First-principles data

[r²SCAN] YCo2Sb2 in I4/mmm: elastic constant C13 = 83.66 GPa, elastic constant C33 = 171.0 GPa, elastic constant C44 = 43.87 GPa, maximum local spin moment = 0.984 μB, orbital moment m_orb of the most strongly magnetic element = 0.054 μB, isotropic Poisson ratio (VRH) = 0.328